Vac_In^{0} (site 3 of 7) in In7AlN8 [P3m1] (48-atom host supercell) was studied in PBEsol, where its total spin moment per cell equals 3 μ_B and its largest local spin magnetic moment μ_spin equals 0.491 μ_B.
Se_B in wurtzite boron nitride (1 out of 24) was studied in r2SCAN, where its total spin moment per cell equals 1 μ_B and its largest local spin magnetic moment μ_spin equals 0.198 μ_B.
Bi substituting for Ge in CaTiGeO5 [C2/c] (1 in 4) was studied in vdW-DF-C09, where its total spin moment per cell equals 1 μ_B and its largest local spin magnetic moment μ_spin equals 0.260 μ_B.
Within r2SCAN+D3(BJ), In_Sn (site 2 of 2) in TiSn4S10 [P-3m1] (1 out of 16) (remark: doubtful) is found to have a total spin moment per cell of 0.990 μ_B.
Within PBEsol, H_O (site 3 of 4) in monocalcium aluminate [P2_1/m] (6.25% H doping) is found to have a total spin moment per cell of 1 μ_B and a largest local spin magnetic moment μ_spin of 0.099 μ_B.
Within BLYP, Vac_Cu^{0} in Ba2CuF6 [Cmce] (36-atom host supercell) is found to have a total spin moment per cell of 3 μ_B and a largest local spin magnetic moment μ_spin of 0.889 μ_B.
Sc substituting for Zn (site 2 of 3) in 6H-ZnS [P63mc] (1 in 18) was studied in PBEsol (remark: doubtful: the moment doesn't fit the electron count, so bands are partly filled on this k-mesh), where its total spin moment per cell equals 0.875 μ_B and its largest local spin magnetic moment μ_spin equals 0.501 μ_B.
A neutral Ca vacancy in CaCrF6 [R-3] (32-atom cell) was studied in r2SCAN, where its total spin moment per cell equals 6 μ_B and its largest local spin magnetic moment μ_spin equals 1.722 μ_B.